Computed values

BaPtZn (space group P63/mmc), In substituting for Zn, 1 in 12 by HSE06 → substitution energy 0.1 eV
Cs2MgCdP2 (space group P-4m2), In substituting for Cd, 1 in 8 by SOGGA → substitution energy 0.5 eV
rhombohedral SrBi2ZrO6 (strontium bismuth zirconium oxide) (space group R3), Sn on the Bi site (site 2 of 2), site fraction 1/8 by N12 → substitution energy 0.6 eV
Mg2Hg3Zn2Te7 (space group P1), Ga substituting for Zn (site 1 of 2), 1 in 4 by HSE06 (remark: doubtful: it includes the strain energy of another functional's geometry) → substitution energy 1.2 eV
monoclinic LaPtGeSi (space group P21/m), Pb on the Ge site, site fraction 1/8 by PET-OMAD-S (machine-learned potential) → substitution energy 0.9 eV
InGa3Se3S, Si on the Ga site (next to 1 In, 1 S and 2 Se) in a sheet, site fraction 1/12 by optPBE-vdW (remark: doubtful: it includes the strain energy of another functional's geometry) → substitution energy 1.6 eV
tetragonal Ba2TiMoO6 (barium titanium molybdenum oxide) (space group I4/mmm), N on the O site, site fraction 1/18 by r2SCAN+rVV10 (remark: doubtful: it includes the strain energy of another functional's geometry) → substitution energy 3.0 eV
trigonal Ta4Nb5 intermetallic (space group P-3m1), Hf on the Ta site (next to 8 Nb), site fraction 1/16 by PBEsol → substitution energy 0.3 eV
orthorhombic Ti4N (titanium nitride) (space group Cmmm), As on the N site, site fraction 1/6 by HSE06 (remark: doubtful: it includes the strain energy of another functional's geometry) → substitution energy 4.6 eV
tetragonal CaMg6Y intermetallic (space group P4/mmm), Li on the Mg site (site 1 of 2), site fraction 1/24 by r2SCAN → substitution energy 0.2 eV
cubic Ag7Al intermetallic (space group Fm-3m), Tl on the Al site, site fraction 1/4 by r2SCAN+SOC (remark: doubtful: it includes the strain energy of another functional's geometry) → substitution energy 0.4 eV
SiGe (space group Imm2), S substituting for Ge (next to 4 Si), 1 in 16 by PET-MAD-S 1.6 (machine-learned potential) → substitution energy 1.5 eV
BaSi4O9 (space group P-6c2), Se substituting for Si (6-fold site), 1 in 8 by r2SCAN → substitution energy 8.6 eV
hexagonal SrTa4O11 (strontium tantalum oxide) (space group P6322), Pd on the Ta site (site 1 of 2), site fraction 1/8 by PBEsol → substitution energy 10.8 eV
α′-Ag3In, Ta on the Ag site, site fraction 1/24 by HSE06 (remark: doubtful) → substitution energy 1.6 eV
rhombohedral InGaZnO4 (indium gallium zinc oxide) (space group R3m), Ir on the In site, site fraction 1/7 by HSE06 (remark: doubtful: it includes the strain energy of another functional's geometry) → substitution energy 2.6 eV